Simulation summary

MACE-MPA-0 (machine-learned potential) gives BaCaO6Zn4 (No. 12) an energy of formation of -1.91 eV per atom.
DFT-r2SCAN predicts that the (010) surface of orthorhombic NiGe (Pnma) (3.4 Å film) has a mean distance to the nearest neighbour of 2.346 Å, a distance between the film's outermost nuclei of 2.549 Å and a shortest distance between two atoms of 2.346 Å.
BEEF-vdW gives AsNb2Ni (No. 11) a calculated band gap of 0.00 eV.
AM05+U predicts that MgVO3 (Cmcm) has a largest spin moment on one atom of 1.065 μB.
DFT (LDA) gives Si6TaTi2 (No. 21) a density of states within about 0.2 eV of the Fermi level of 0.303 states/eV per atom.
DFT-r2SCAN gives the F6In2Ti (010) surface (No. 12) (7.5 Å thick film) an electron affinity of 4.36 eV.
DFT-PBEsol gives the (010) surface of Cd3Zn2SeTe4 (Imm2) (6.6 Å film) an electron affinity of 3.93 eV.
DFT (LDA) predicts that GeO6Ti2 (No. 21) (remark: doubtful) has a mean electron mass of 1.56 electron masses.
mBEEF predicts that a neutral vacant Sc site (4-fold site) in MgSc4Se8Y (No. 160) (28 atoms per supercell) has a density of states within about 0.4 eV of the Fermi level of 0.315 states/eV per atom.
PET-OMat-S (machine-learned potential) predicts that a neutral vacant Al site (14-fold site) in Al2CuNiRu2 (No. 99) (pure-element reservoirs, 24-atom supercell) has a defect formation energy of 3.78 eV.
MACE-MPA-0 (machine-learned potential) gives Cr substituting for Nb in HfNb2Mo (P4/mmm) (1 in 16) a substitution energy of 0.53 eV.
TASK predicts that the LuNaSe2 (11-20) surface (No. 166) (10.0 Å thick film) has an electron affinity of 1.95 eV.
DFT-HSE06 gives the Rh2ScZr (110) surface (No. 225) (4.6 Å thick film) a calculated band gap of 0.00 eV.
Measurements on Al0.5In0.5N (alloy, wurtzite, P63mc) find an optical gap of 2.56 eV (film, sputtered on sapphire, degenerate n-type 10^20-10^21 cm-3, Burstein-Moss shifted). DFT-HSE06 predicts that a Si-for-N substitution (site 3 of 8) in AlInN2 (No. 6) (sublattice concentration 1/16) has a calculated widest gap near the Fermi level of 0.329 eV, a calculated gap between filled and empty levels of 0.102 eV, a net spin moment of the cell of 1 μB and a largest spin moment on one atom of 0.226 μB.
HISS predicts that a sheet of NaSnBr3 (Cmc21) (2 layers) has a calculated band gap of 3.28 eV.
MACE-MPA-0 (machine-learned potential) gives a Zn-for-Al substitution in AlRu4Ta3 (No. 123) (sublattice concentration 1/4) a substitution energy of 1.02 eV.
DFT-r2SCAN predicts that the Au4In (100) surface (No. 87) (6.6 Å thick film) (remark: doubtful) has a density of states within about 0.2 eV of the Fermi level of 0.230 states/eV per atom.
HSE12s predicts that an Ag-for-Pt substitution (site 3 of 3) in Pd3Pt3Y2 (No. 47) (sublattice concentration 1/12) has a density of states within about 0.4 eV of the Fermi level of 0.329 states/eV per atom.
DFT-PBEsol predicts that La4SSbSe2 (No. 74) has a bulk modulus of 73 GPa.
DFT-r2SCAN gives a neutral In vacancy in Y6PdIn2 (P-62m) (27-atom cell) a mean outward shift of the defect site's first shell of neighbours of -0.030 Å and a largest shift of a host atom of 0.455 Å.
SevenNet-l3i5 (machine-learned potential) predicts that CaPtP (P63/mmc) has a lowest optical phonon at the zone centre (negative if imaginary) of 46.09 cm⁻¹.
DFT-PBEsol gives the AuBaSn (11-20) surface (No. 187) (9.8 Å thick film) a density of states within about 0.2 eV of the Fermi level of 0.590 states/eV per atom.
DFT-HSE06 predicts that the B2CIr2La (100) surface (No. 139) (5.8 Å thick film) has a density of states within about 0.2 eV of the Fermi level of 0.268 states/eV per atom.
DFT-PBEsol gives a (111)-oriented slab of Ir3Rh (around 9 angstroms thick, outermost rhodium swapped out for cobalt) a density of states within about 0.2 eV of the Fermi level of 1.147 states/eV per atom, a spin polarisation near the Fermi level of 4.89 % and a largest spin moment on one atom of 1.373 μB.
rev-vdW-DF2 predicts that the AlGaS4Sr (101) surface (No. 125) (9.2 Å thick film) (remark: doubtful: the cell isn't fully relaxed) has an ionization potential of 6.17 eV.
DFT-HSE06 gives a Cl-for-F substitution in BaBiFMg (No. 129) (sublattice concentration 1/8) (remark: doubtful: it includes the strain energy of another functional's geometry) a substitution energy of 2.44 eV.
DFT-PBEsol predicts that neutral antisite Y on the Mo sublattice in C3MoY3 (No. 63) (28 atoms per supercell) has a density of states within about 0.4 eV of the Fermi level of 0.410 states/eV per atom.
DFT-HSE06 predicts that a (100)-oriented slab of MoTaV (≈8-Å-thick layer with the outermost V substituted by Ti, indices in the ordered crystal's lattice basis) has a calculated band gap of 0.00 eV.
N12 gives the (010) surface of PbCd2ZnSe4 (Cm) (4.2 Å film) an ionization potential of 5.22 eV.
DFT-HSE06 gives a (110) film of LaAgCu (about 8 Å thick (on the ordered crystal's own axes), with Sc for the outermost La) a density of states within about 0.2 eV of the Fermi level of 0.547 states/eV per atom.
PBEsol0 predicts that a neutral vacant Ge site (site 2 of 2) in strontium digermanide (No. 166) (24 atoms per supercell) (remark: doubtful) has a calculated widest gap near the Fermi level of 0.889 eV and a calculated gap between filled and empty levels of 0.889 eV.
r2SCAN+SOC predicts that Y substituting for Sr in SrZnSb2 (P4/nmm) (1 in 8) (remark: doubtful) has a density of states within about 0.4 eV of the Fermi level of 0.175 states/eV per atom.